First-principles data

Task: estimate the r2SCAN+rVV10 result for Sn3Bi2S6 (C2/m).
Answer: nearest neighbours (Sn–S) 2.61 Å and nearest neighbours (Bi–S) 2.66 Å

Task: estimate the r2SCAN+rVV10 result for Co2PtSe6 (C2/m).
Answer: states at Fermi level with spin-orbit coupling 0.51 per eV per atom

Task: estimate the r2SCAN+rVV10 result for C13H15N3O2S (P-1).
Answer: elastic constant (C44) 7.1 GPa, elastic constant (C55) 5.9 GPa, elastic constant (C66) 7.2 GPa, elastic constant (C14) -1.0 GPa, elastic constant (C15) -1.2 GPa and elastic constant (C16) 3.4 GPa

Task: estimate the DFT (r2SCAN) result for La3LiGeS7 (P63).
Answer: formation energy -1.94 eV/atom

Q: What does DFT (r2SCAN) give for Np2CrNa3N6 (C2/m)?
A: The hole mass (at 9° from the normal to the bc plane) is 0.90 m_e, the hole mass (along b) is 0.97 m_e and the hole mass (at 9° from c) is 9.3 m_e.

Task: estimate the DFT (r2SCAN) result for Pt4MnMg3 (Pmma).
Answer: nearest neighbours (Mg–Pt) 2.70 Å and nearest neighbours (Mn–Pt) 2.71 Å

Task: estimate the hybrid DFT (HSE06) result for AuZnRbSe2 (Cmme).
Answer: theoretical least direct gap 2.43 eV, theoretical band gap with spin-orbit coupling 2.35 eV and theoretical least direct gap with spin-orbit coupling 2.35 eV

Q: What does r2SCAN+rVV10 give for TeSe5 (C2)?
A: The field gradient Vzz (Te) is -83.7 ×10²¹ V/m² and the field gradient's asymmetry (Te) is 0.24.